Calculated properties

Formula, Symmetry, Case, Theory, Calculated band gap [eV]
MgZn3Se2Te2, "P3m1, trigonal", -3.6% (0001) biaxial strain, r2SCAN+D3(BJ), 1.15